WCoSi₄ (space group P4/mmm); DFT-PBEsol; ΔEf: -0.3 eV/atom
AsSbSTe₂, sheet, biaxial in-plane strain ε = +1.5%; LAK; calculated electronic band gap: 0.9 eV
Mg₂SnGeN₄ (space group Pc), (001) plane strained biaxially by +1%; DFT-PBEsol; electron effective mass m*: 0.20 m_e
TaMoS₃Se (space group P3m1), -1% uniaxial strain parallel to [11̄00]; rev-vdW-DF2; electronic density of states near the Fermi level (within about 0.2 eV): 0.432 states/eV per atom; energy difference ΔE with respect to the unstrained lattice: 1.129 meV atom⁻¹; longitudinal stress in uniaxial tension (+) or compression (−): -1.756 GPa
PdSb (space group P6₃/mmc), initially wurtzite; DFT (r2SCAN); ρ: 7.698 g cm⁻³; average nearest-neighbor distance: 2.644 Å; cell parameter a: 4.580 Å; lattice parameter c: 5.419 Å; minimum distance from Pd to any other atom: 2.644 Å; vs measured: PdSb (sudburyite, P63/mmc): density = 9.41 g/cm³ (calculated from X-ray cell)
ScSbSeTe₂, sheet; rSCAN; conduction band minimum below the vacuum level: 4.3 eV
Sc₂InAlN₄ (space group I4̄m2); PET-MAD-S 1.6 (machine-learned potential); mean atomic volume: 11 Å^3/atom
In₂GaAlO₆ (space group Cm); DFT-PBEsol; cell parameter a: 12.28 Å; cell parameter along the b axis: 3.194 Å; lattice parameter c: 5.943 Å; ρ: 6.062 g cm⁻³; average nearest-neighbor distance: 1.914 Å; ∠(a, c) of the conventional cell: 96.93 °